Compound, System, Functional, Remark, Result
ZnTe, "N–Al complex (N_Te–Al_Zn), charge 0, C3v symmetry, local vibrational mode: the 2nd highest of 4 found about its light atoms, 2-fold degenerate", PBEsol at r²SCAN's lattice, further local modes may be missing, "harmonic vibrational frequency (64-site supercell, single k-point) 438 cm^-1"
non-crystalline SnO2, "reaction Sn-O + CH3OH → Sn-OCH3 + H-O of one molecule with one Sn-O bond, for one 1.92 Å Sn–O bond chosen for its low-energy transition state, attacked Sn coordinated by 6 O, leaving O by 2 Sn, Sn–O–Sn angle 140°", PBE0-D3(BJ) on r²SCAN+rVV10 geometries, a learned potential made the glass; the attacked bond doesn't fully break, computed transition-state band gap at Γ 2.77 eV; computed zone-center band gap of the reacted supercell 2.78 eV
wurtzite ZnS doped with 16.7% Cd on the cation sites, "cell and ions relaxed to zero stress, single Zn40Cd8S48 SQS cell", DFT-PBEsol, not checked against measurements, ε_⊥(0) relative to c at fixed strain 8.87; static k value along c at fixed strain 9.43; ion-clamped dielectric constant perpendicular to c 6.04; ε∞ (E ∥ c) 6.17
"shorted FeCAP made of (001)-oriented Pca21 HfO2 and (111)-oriented, titanium-terminated TiN electrodes", "8 cation planes thick, rock-salt TiN strained to fit the film, abrupt single-domain model, polarization counted from cubic fluorite, with 1 O removed for each outermost cation at its top interface, polarized away from the top interface", TASK on r²SCAN+rVV10 geometries, not checked against measurements, "ΔΦ_Bn (top interface, vs. stoichiometric interface) 0.25 eV"
MgO, "Mn-for-Mg substitution, charge +2, spin 3/2, about Oh symmetry, nucleus: Mg with 6 O at 2.06 to 2.13 Å, 3.0 Å from the atom with the most spin, mean of 12 alike", DFT-HSE06, the isotropic part lacks core polarization, magnesium-25 hyperfine interaction along the principal axis of weakest coupling -0.33 MHz; ²⁵Mg principal hyperfine coupling constant of intermediate magnitude -0.34 MHz; largest-magnitude principal value of the ²⁵Mg hyperfine tensor -0.94 MHz
"initially bare rutile TiO2(110), after replacing 5.2 O per nm² by S", "reaction O(surface) + 1/2 S2(g) → S(surface) + 1/2 O2(g), cell area 1.15 nm²", HSE06//r²SCAN+rVV10, not checked against measurements; sensitive to the slab's thickness, mean reaction energy between zero coverage and this coverage 2.36 eV
the gas-phase addition WO2Cl2 + HCOOH → WO(HCOO)(OH)Cl2, -, PW6B95-D3(BJ)//ωB97X-D3(BJ), "not checked against measurements; part of the path wasn't followed, so the barrier may be higher", "ΔH_TS (298 K, singlet, step 2 of 2, vs. separated reactants) -33.1 kJ mol⁻¹"
Ge–Ge bond-breaking reaction between water and GeH(GeH3)2-GeH3 (a cluster representing germanium) under aqueous conditions with H3PO4 as the assisting species, "explicit solvation by 3 extra waters, 1 molar etchant, direct channel, not via an adduct", ωB97M-V/SMD//B3LYP-D4, "this method missed its lab check; in ωB97M-V/SMD it lies below a neighboring minimum, so is no barrier from that side", Gibbs free energy of the second transition state (H transfer) relative to the separated reactants at 25 °C 162.1 kJ mol⁻¹
La/V co-doped tetragonal HfO2 (P42/nmc) with 6.25% La and 6.25% V on the cation sites, "cell and ions relaxed to zero stress, single Hf28La2V2O64 SQS cell", DFT (LDA), "the same calculation in r2SCAN+rVV10 missed its lab check; the tetragonal cell is distorted, and is tetragonal only on average", energy relative to the polar o-phase (Pca2_1) -22.6 meV per formula unit
"wurtzite CdSe (P63mc) with an Br-for-Se substitution level of 2.78%, 4.9×10²⁰ per cm³", "neutral dopants in a periodic supercell, lattice constants fixed at the undoped r2SCAN+rVV10 values, without SOC", TASK on r²SCAN geometries, not checked against measurements, cell volume times rms matrix element of the dopant potential between conduction states separated by 0.45 Å⁻¹ and lying 0.98 eV from the band edge 49 eV Å³
a-GaZnO (Ga:Zn = 2:1), "Ga atom (bonded to 4 O at 1.81 to 1.87 Å) (the 3rd highest in coupling of 3 such), pristine structure from quench run 3", LAK on r²SCAN geometries, such values missed their lab check; a learned potential made the glass, ⁷¹Ga NMR quadrupolar coupling parameter C_Q -14.6 MHz
CO on Al-terminated Ni2Al3(10-11), -, RPBE//rev-vdW-DF2, the same calculation in rev-vdW-DF2 missed its lab check, "adsorption energy ΔE_ads (exothermic negative) -0.75 eV; E_form (ref. CH4(g), H2O(g), H2(g)) 1.97 eV"